reaction AlI* → Al* + I* on Al/Cu-terminated η2-CuAl(001) (axes b < c < a)
functional: rev-vdW-DF2
remark: this method puts whole depositions too far uphill
Δ_rE for separately adsorbed species: -0.14 eV

amorphous Nb2O5, reaction Nb-O + CH3OH → Nb-OCH3 + H-O of one molecule with one Nb-O bond, at one 1.8 Å bond picked for a low product, with the attacked Nb bonded to 5 O, and the leaving O to 2 Nb at an angle of 142° to the bond
functional: PBE0-D3(BJ) on r²SCAN+rVV10 geometries
remark: the same calculation in r2SCAN+rVV10 missed its lab check on reaction energies; a learned potential made the glass; other bonds change too; the search is unsure in glasses with a metal; the attacked bond doesn't fully break
ΔE_rxn (vs. free molecule + empty glass, negative = favourable): -0.56 eV

Hf(NH₂)F₂* → HfF₂* + NH₂* on Hf/N-terminated HfN(100)
functional: r²SCAN+rVV10//rev-vdW-DF2
remark: this method puts whole depositions too far uphill
Δ_rE for separately adsorbed species: 0.59 eV

CoCl₂* + H* → CoCl* + HCl* reaction on Al/Co-terminated CoAl(110) predosed to 6.6 H per nm², lateral cell area: 0.91 nm²
functional: RPBE//rev-vdW-DF2
remark: this method puts whole depositions too far uphill
Δ_rE for separately adsorbed species: 0.65 eV

dissociation step *RhCl(PF₃)₂ → *RhCl(PF₃) + *PF₃ on the (100) facet of Rh
functional: optB88-vdW//rev-vdW-DF2
remark: this method puts whole depositions too far uphill; a bond is so stretched that an adsorbate may be little more than its pieces
Δ_rE for separately adsorbed species: -0.24 eV

RuAl(110) bearing 4.0 F per nm² on the terrace, etch step *RuF4 + *F → RuF5(g) (the Ru is an adatom, and takes F from the terrace), A = 1.00 nm² per surface cell
functional: RPBE//r²SCAN+rVV10
remark: not checked against measurements; its electronic state is in doubt; r2SCAN+rVV10's magnetism here may be an artefact; the open-shell product is less sure
reaction energy including product desorption: 5.03 eV
desorption energy of the gaseous product relative to its most stable adsorbed state found: 3.71 eV

otherwise Cl-terminated Si(001)-(2×1) with rebonded SB steps, reaction Br* + H* → HBr(g) (recombinative desorption) at two neighbouring rebonded atoms at a step's foot (Ge-Br and Ge-H), lateral cell area of 4.73 nm²
functional: RPBE//r²SCAN+rVV10
remark: not checked against measurements
ΔE_rxn (separated products): 1.91 eV

dissociation of adsorbed PFO into adsorbed PF and O on Co(0001)
functional: RPBE//rev-vdW-DF2
remark: not checked against measurements
Δ_rE for separately adsorbed species: -0.05 eV

surface step BHOC(CH₃)(CHC(CH₃)(O))* → BOC(CH₃)(CHC(CH₃)(O))* + H* on the Ir(100) surface
functional: r²SCAN+rVV10//rev-vdW-DF2
remark: not checked against measurements
Δ_rE for separately adsorbed species: -1.13 eV

hydroxylated α-cristobalite SiO₂(101) (single silanols, 4.9 OH/nm²), reaction O-SiH2I* + OH → O-SiHI* + H2O (hydrogen abstraction by a radical; following O-H* + SiH2I2 → O-SiH2I* + HI; the grafted Si is bonded to one O of the surface), lateral cell size 1.63 nm²
functional: HSE06-D3(BJ)//r²SCAN+rVV10
remark: not checked against measurements
ΔE_rxn (separated reactants → separated products): -1.35 eV
reaction energy ΔE at the best site sampled, with reactants and products at infinite separation: -1.39 eV
pre-desorption reaction energy E_rxn (vs. separated reactants): -1.88 eV
desorption energy of the gas-phase product: 0.53 eV

otherwise uncovered (110) surface of GaAs, reaction H* + H* → H2(g) (recombinative desorption) at two top atoms that face each other across a trough (Ga-H and As-H), lateral cell area of 1.35 nm²
functional: r²SCAN+rVV10
remark: not checked against measurements
ΔE_rxn (separated products): -0.20 eV
ΔE_r to the adsorbed product state, prior to desorption: -0.28 eV
desorption energy of the gaseous product: 0.08 eV

splitting of surface-bound Si₃H₈ into adsorbed SiH₃SiH₂SiH₂ and one hydrogen adatom on the silicon-terminated (112) face of tetragonal MoSi₂ precovered with 6.5 bromine atoms per square nanometer, lateral cell area: 1.24 nm²
functional: optB88-vdW//rev-vdW-DF2
remark: not checked against measurements; the surface itself rearranges; the layer rearranges into a higher form than its reference, and a lower one may exist; the layer has a lower arrangement that the search missed
Δ_rE for separately adsorbed species: 0.07 eV

Al₂SiO₅ (amorphous), reaction Si-O + H2 → Si-H + H-O of one molecule with one Si-O bond, 3-bond average, typical sites
functional: r²SCAN on r²SCAN+rVV10 geometries
remark: the same calculation in r2SCAN+rVV10 missed its lab check on reaction energies; a learned potential made the glass; the search is unsure in glasses with a metal; at some sites the attacked bond doesn't fully break
ΔE_rxn (vs. free molecule + empty glass, negative = favourable): 1.66 eV

unmodified (001) face of monoclinic-phase ZrO₂, etch step ClF3(g) → ClF (near the surface, with no covalent bond to it) + 2 F (each on 2 Zr), with the surface's O-Zr and O-O formed (ClF3 breaking its Cl-F bond), A = 1.07 nm² per surface cell
functional: HSE06-D3(BJ)//r²SCAN+rVV10
remark: not checked against measurements; other bonds change too; the surface is metastable, as it has a lower form
reaction energy with the separated reactants as the zero of energy: -4.39 eV

the reaction CH3OH* → CH2OH* + H* on Ru(0001) precovered with 5.9 CH3 per nm², 1.02 nm² cell
functional: rev-vdW-DF2
remark: not checked against measurements
Δ_rE for separately adsorbed species: -0.27 eV

splitting of chemisorbed CH₃N(CH₃)CH₂C(CH₃)O into adsorbed CH₃CCH₂N(CH₃)CH₃ and an oxygen adatom on Al-terminated Ni₂Al₃(101̄1)
functional: rev-vdW-DF2
remark: not checked against measurements
Δ_rE for separately adsorbed species: -1.40 eV